Computed values

crystal	symmetry	system	theory	net Bader charge on Zr in the ground state [e]	Δq_Bader(Zr) relative to the pristine bulk [e]
HfZrO4	Pc	N on O's site next to Y on Hf's site, polar orthorhombic phase, Hf and Zr in alternate (001) planes, charge +2, on the O site with 2 Zr at 2.04 to 2.16 Å and 1 Hf at 2.13 Å, atom: Zr with 6 O at 2.09 to 2.24 Å and 1 N at 2.28 Å, 2.2 Å from the defect	r²SCAN	2.63	-0.04